First-principles data

Within DFT (PBE), a thin film exposing the (100) face of TiNbO4 (~10 Å thick ({110} of the parent tetragonal lattice), outermost O replaced by S) is found to have a density of states within about 0.2 eV of the Fermi level of 0.452 states/eV per atom, a spin polarisation near the Fermi level of 33.23 % and a largest spin moment on one atom of 0.500 μB.
α-Ga(010) (t_film = 11.6 Å) was studied in PBE+rVV10L (remark: doubtful), where its density of states within about 0.2 eV of the Fermi level equals 0.567 states/eV per atom.
Within r2SCAN meta-GGA, Sb at the Ga position in A15 Nb3Ga (1 out of 8) is found to have a density of states within about 0.4 eV of the Fermi level of 1.160 states/eV per atom.
Within DFT (PBEsol), La2FeAlO6 (R-3) is found to have a lattice constant a of 5.363 Å and a lattice constant c of 13.00 Å.
Si at the P position in beta-Li3PO4 (#31) (1 out of 4) was studied in WC, where its net spin moment of the cell equals 1 μB and its largest spin moment on one atom equals 0.220 μB.
Si5GeN8 (#82) was studied in DFT (PBE), where its density equals 3.838 g/cm³, its mean distance to the nearest neighbour equals 1.758 Å, its lattice constant a equals 6.536 Å, its lattice constant c equals 6.585 Å, its mean distance from Ge to its 4 nearest neighbours equals 1.847 Å and its mean distance from Si to its 4 nearest neighbours equals 1.759 Å.
TaVO4 (#65) was studied in DFT (PBEsol), where its density of states within about 0.2 eV of the Fermi level equals 0.560 states/eV per atom, its spin polarisation near the Fermi level equals 89.13 % and its largest spin moment on one atom equals 1.365 μB.
Within DFT-LDA, a neutral S monovacancy (site 3 of 5) in Cd3Zn3S5Se (#156) (36-atom supercell) is found to have a calculated widest gap near the Fermi level of 1.211 eV and a calculated gap between filled and empty levels of 1.211 eV.
Within PBE+D3(BJ), a neutral P monovacancy (site 2 of 2) in In4P2AsSb (#160) (32-atom supercell) (remark: doubtful) is found to have a net spin moment of the cell of 0.481 μB and a largest spin moment on one atom of 0.051 μB.
The (11-20) surface of ScAlP2 (P3m1) (6.0 Å film) was studied in PET-OMat-S (machine-learned potential), where its surface energy equals 0.75 J/m2.
Within DFT (PBEsol), a thin film exposing the (110) face of LiCl (around 7 Å in thickness) is found to have an ionization energy of 6.78 eV.
Within optB88-vdW, the (11-20) surface of MoP (P-6m2) (6.4 Å film) is found to have a density of states within about 0.2 eV of the Fermi level of 0.738 states/eV per atom.
Ga4AlB3N4As4 (#156) was studied in WC (remark: doubtful: it includes the strain energy of another functional's geometry), where its energy of mixing from GaAlNAs and GaBNAs in the P3m1 structure equals 46.45 meV/atom.
Within GLLB-SC, CuPt-ordered InAlP2 (R3m) is found to have a calculated band gap of 2.43 eV. Measurements on Al0.5In0.5P (alloy, F-43m) find a smallest direct gap of 2.61 eV (film, 6e+17 carriers per cm³, p-type cladding layer in laser structure, photoreflectance).
Within PBE0@PBE, SnGeO4(001) (#113) (t_film = 6.1 Å) is found to have an ionization energy of 9.68 eV.
Within rSCAN, the neutral O self-interstitial in NaCrO2 (#12) (32-atom supercell) is found to have a net spin moment of the cell of 0.000 μB and a largest spin moment on one atom of 2.810 μB.
zincblende CdS was studied in SevenNet-0 (machine-learned potential), where its bulk modulus equals 51 GPa. Measurements on CdS (wurtzite, P63mc) find a bulk modulus of 62 GPa (298 K).
CsRbSnBr4Cl2 (#119) was studied in DFT-LDA, where its mean electron effective mass equals 0.30 m_e.
Within DFT (PBE), Pb6Zr3Ti3O16Cl2 (Cm) (middle pair) (remark: doubtful: it includes the strain energy of another functional's geometry) is found to have an interaction energy of the pair (negative for attraction) of -0.878 eV.
Within DFT (PBEsol), WRuO4(010) (#65) (t_film = 3.4 Å) is found to have a surface energy of 0.91 J/m2.
Within HSE03, a sheet of SnZnSe2 (R3m) (3 layers) (remark: doubtful) is found to have an electron affinity of 6.56 eV.
Within optB88-vdW, a neutral O interstitial in TiMoTe4 (#187) (24-atom supercell) is found to have a density of states within about 0.4 eV of the Fermi level of 0.495 states/eV per atom.
HfTiSi4 (#38) was studied in DFT (PBEsol), where its lattice constant a equals 3.597 Å, its lattice constant b equals 3.583 Å and its lattice constant c equals 13.90 Å.
Within HSE06+D3(BJ), neutral Bi on the Sb site in K2Hg2BiSb (#187) (24-atom supercell) is found to have a calculated gap between filled and empty levels of 0.032 eV.
Within HSE06@PBE, CdPbO2(010) (#11) (t_film = 8.0 Å) is found to have a calculated band gap of 3.14 eV.
Within DFT-LDA, Ca at the Sc position (site 2 of 2) in Sc4Y3N7 (#12) (doped with 8.33% calcium) is found to have a calculated gap between filled and empty levels of 0.000 eV.
Within revPBE+D3, a sheet of Sb2Te3 (R-3m) (1 layer) is found to have an electron affinity of 4.12 eV.
Within rVV10, 1T-PtSe2 is found to have a calculated band gap of 0.00 eV. Experimentally, PtSe2 (1T, P-3m1) has a band gap of 0.62 eV (film, bilayer, scanning tunneling spectroscopy).
Within MACE-MPA-0 (machine-learned potential), TaMo2(110) (#69) (t_film = 5.3 Å) is found to have a surface energy of 3.07 J/m2.
AsVO4 (#63) was studied in DFT (PBE), where its formation energy equals -1.55 eV/atom.
Within DFT-LDA, Sc2Ge2Se2S3 (#156) is found to have a formation energy of -1.16 eV/atom.
Co2C(001) (#58) (t_film = 4.2 Å) was studied in DFT-LDA, where its mean distance to the nearest neighbour equals 1.813 Å, its distance between the film's outermost nuclei equals 2.846 Å and its shortest distance between two atoms equals 1.784 Å.